{"formula": "free-standing (011) slab of nonpolar orthorhombic (Pbcn) ZrO2 with 5 cation layers", "case": "indices defined for lattice constants 5.0, 5.6, 5.2 Å, nothing adsorbed", "xc": "r2SCAN+rVV10", "remark": "not checked against measurements; the Pbcn crystal isn't quite a minimum; it may have no barrier to the lower form; only metastable", "surface stress along the 5.03 Å cell edge (tensile positive) [N/m]": 0.66, "surface stress component perpendicular to the 5.03 Å axis (positive in tension) [N/m]": -0.72, "absolute value of the shear surface stress τxy with x parallel to the 5.03 Å lattice vector [N/m]": 0.01}